DFT results

We ran LAK on r2SCAN geometries on an H atom (neighbours Zn at 1.67 Å (which has 2 O), Zn at 1.75 Å (4 O); nearest O at 2.66 and 2.82 Å; H at 1.80 Å) at an O vacancy holding two H (charge +1; as two H on metals; the missing O was bonded to 1 Ga and 2 Zn; nearest metals Zn at 1.7 Å, Zn at 2.6 Å, Ga at 3.5 Å, Zn at 3.5 Å and Zn at 3.5 Å) in amorphous InGaZnO4 (remark: a learned potential made the glass; this form is never the stable one in HSE06) and found that its net s spin on the atom (in its PAW sphere) is 0.123 electrons.

When the reaction Mo(PhEt)2 → C16H19Mo* + H* (by C-H scission, on the surface's metal atoms; Mo(PhEt)2 = bis(ethylbenzene)molybdenum) at a full inhibitor layer of ethanol (bound by EtOH → C2H5O* + ½ H2; 6.7 per nm²) on clean TiN (100) facet (A = 1.78 nm², P = 10 Pa) is calculated with transition-state theory on optB88-vdW//r2SCAN+rVV10 (remark: not checked against measurements; assumes that the H is carried off; its electronic state is in doubt; no saddle was found; other bonds change too; the products lie above the transition state; with estimated vibrations), the log10 of the net rate per site in s⁻¹, ignoring competing reactions (150 °C) is -21.9, the log10 of the net rate per site in s⁻¹, ignoring competing reactions (250 °C) is -17.9 and the log10 of the net rate per site in s⁻¹, ignoring competing reactions (350 °C) is -15.2.

When F on O's site next to a vacancy of O in HfSiO4 (I41/amd) (charge +1, atom: Si with 2 O at 1.65 Å and 1 F at 1.79 Å, 1.3 Å from the defect) is calculated with PBEsol ΔSCF on r2SCAN geometries (remark: such values missed their lab check; the frozen core may make Si's shifts 10 to 20% too large), the core-level Si 2p binding-energy shift (relative to the perfect crystal) is 0.02 eV.

We ran HSE06 ΔSCF on r2SCAN geometries on an O atom (neighbours Zn at 1.97 Å (which has 4 O), In at 2.06 Å (4 O), In at 2.08 Å (5 O); 2.55 Å from the defect) at interstitial H (charge -1; as H on metal; nearest metals Ga at 1.5 Å, Zn at 2.5 Å, In at 2.5 Å, Ga at 3.0 Å and Zn at 3.4 Å) in a-InGaZnO (In:Ga:Zn = 1:3:2) (remark: not checked against measurements; a learned potential made the glass; usually not the lowest form at this charge; without the cell's charged background, about 0.2 eV higher per unit of positive charge) and found that its core-level O 1s binding-energy shift (relative to its element's mean in the defect-free film) is -0.97 eV.

When the gas-phase electron-impact dissociative ionization e + BCl2I → BCl2⁺ + I + 2e is calculated with PBE0-D3(BJ)//ωB97X-D3(BJ) (remark: not checked against measurements), the thermochemical threshold energy at 0 K is 10.85 eV.

We ran transition-state theory on ωB97M-V//r2SCAN+rVV10 on the reaction N-H* + RuCpEt(CO)2 → N-RuEt(CO)2* + CpH (RuCpEt(CO)2 = dicarbonyl(cyclopentadienyl)(ethyl)ruthenium) at a full inhibitor layer of acetylacetone (enol) (bound by Hacac + NH2* → C5H7O2* + NH3; 3.4 per nm²), less one molecule per cell, on a-Si3N4 with an areal density of 4.3 per nm² for NH2 and 4.3 per nm² for NH (A = 1.16 nm², P = 10 Pa) (remark: not checked against measurements; an unconfirmed saddle; its edge-sharing tetrahedra may be unusually reactive; one patch of a glass that a learned potential made; the slab has a lower form; with estimated vibrations) and found that its Arrhenius activation energy of the reaction from the adsorbed state (250 °C) is 2.83 eV, its log10 of the rate constant of the reaction from the adsorbed state in s⁻¹ (250 °C) is -15.0, its log10 of the reverse rate constant in s⁻¹ (250 °C) is 6.2 and its log10 of the reaction probability per collision (250 °C) is -25.1.

When an O atom (bonded to 1 In and 3 Zn; 3.23 Å from the defect) at interstitial H (charge +1; as a hydroxyl; nearest metals Zn at 2.2 Å, Zn at 2.3 Å, Zn at 2.4 Å, In at 2.8 Å and In at 2.9 Å) in amorphous In-Ga-Zn oxide (In:Ga:Zn = 5:1:6) is calculated with DFT-r2SCAN (remark: such values missed their lab check; a learned potential made the glass), the quadrupole coupling C_Q of ¹⁷O is 1.14 MHz and the field-gradient asymmetry η is 0.43.

When O in place of one Si atom in the top plane of the Si/Ti-terminated Ti5Si3(0001) surface is calculated with r2SCAN+rVV10 on rescaled rev-vdW-DF2 geometries (remark: the same calculation in rev-vdW-DF2 missed its lab check on pure metals; the slab may have a lower magnetic state; metastable, as the impurity lies lower away from the site), the substitution energy (O taken from gaseous H2O minus H2, Si returned to solid Si) is -1.23 eV and the segregation energy (from the like site 5.1 Å deep, negative if this site is favored) is -2.64 eV.

When a freestanding 1.07 nm (001) film of titanium disilicide (Fddd) (thickness of 5 atomic layers, lattice parameters ordered a < b < c) is calculated with PBEsol on rescaled r2SCAN geometries (remark: functionals differ widely on its moments), the density of states at the Fermi level is 0.448 states/(eV atom).

We ran HSE06-D3(BJ)//r2SCAN+rVV10 on the reaction BH3(g) → BH2* + H* (dissociative adsorption; BH2 goes to the Ge rest atom and H to the Ge adatom) at an adatom and the nearest rest atom (bare Ge and bare Ge) on clean Ge(111)-2×2 with adatoms (1.66 nm² cell) (remark: r2SCAN+rVV10 missed its lab check on barriers; other bonds change too) and found that its activation barrier (from the adsorbed state) is 0.99 eV, its transition-state energy (relative to the separated reactants) is -0.31 eV and its reverse barrier is 0.44 eV.

When iodine transfer from adsorbed SiI3N(CH3)2 to the Si-terminated TiSi(210) surface (b < c < a setting) to form adsorbed SiI2N(CH3)2 is calculated with optB88-vdW//rev-vdW-DF2 (remark: not checked against measurements), the reaction energy (each species adsorbed separately) is -1.69 eV.

We ran rev-vdW-DF2 on an adatom of Pt on free-standing monolayer arsenene (buckled honeycomb) (remark: the same atoms are lower as another defect; depends on the cell's size; not checked against measurements) and found that its binding energy of the free neutral atom to the sheet (positive if bound) is 4.06 eV.

We ran LDA on r2SCAN+rVV10 geometries on a free-standing (110) slab of tetragonal (P42/nmc) ZrO2 with 6 cation layers (orientation referred to a 3.6 Å × 3.6 Å × 5.2 Å cell, 2×1 periodic cell, uncovered faces, symmetry kept fixed) (remark: not checked against measurements; keeps its phase only while its symmetry is held) and found that its surface energy (mean of both faces) is 1.9 J/m², its energy relative to the bulk monoclinic (P21/c) phase is 585.6 meV per cation and its magnitude of the difference between its faces' vacuum levels is 0.00 eV.

When Ir substituted at the Ta position in non-crystalline Cu50Ta50 (mean value over the sites sampled) is calculated with DFT-r2SCAN (remark: not checked against measurements; a learned potential made the glass; only 2 sites gave a value), the substitution energy (against bulk Ir and bulk Ta) is -1.09 eV.

We ran DFT-r2SCAN on an O atom (bonded to 1 Ga and 2 Zn; 3.65 Å from the defect) at an O vacancy (charge +2; the missing O was bonded to 1 In and 3 Zn; nearest metals In at 1.6 Å, Zn at 2.5 Å, Zn at 2.5 Å, Zn at 2.7 Å and Ga at 3.0 Å) in amorphous In-Ga-Zn oxide (In:Ga:Zn = 1:1:4) (remark: such values missed their lab check; a learned potential made the glass) and found that its quadrupole coupling C_Q of ¹⁷O is -4.54 MHz and its field-gradient asymmetry η is 0.73.

We ran transition-state theory on r2SCAN+rVV10 on the reaction Hf(NEtMe)4 → Hf(NEtMe)3* + NEtMe* (Hf(NEtMe)4 = tetrakis(ethylmethylamido)hafnium) at a full inhibitor layer of butanal (bound by butanal → C4H7O* + ½ H2; 3.8 per nm²) on bare Ru(0001) (1.57 nm² cell, gas at 10 Pa) (remark: not checked against measurements; from a constrained structure, not a true saddle; the inhibitors move aside, over an unknown barrier; with estimated vibrations) and found that its log10 of the prefactor of the reaction from the adsorbed state in s⁻¹ (250 °C) is 9.7 and its log10 of the rate constant of the reaction from the adsorbed state in s⁻¹ (250 °C) is -12.5.